Simulation summary

| Crystal | Space group | Functional | Remark | Mixing enthalpy with respect to P3m1 Cd2ZnS2Te and P3m1 Cd2ZnSe2Te [meV per atom] |
|---|---|---|---|---|
| Cd4Zn2SeS3Te2 | Cm, No. 8 | r²SCAN | doubtful: it includes the strain energy of another functional's geometry | 9.067 |